Calculated properties

We ran r2SCAN+D3(BJ)-ATM on KTlO2 (#194) and found that its total (electronic + ionic) dielectric constant is 12.2.

When AuSbO4 (#82) is calculated with HSEsol, the theoretical minimum direct band gap is 3.890 eV and the hole eff. mass (directional harmonic avg.) is 2.211 m_e.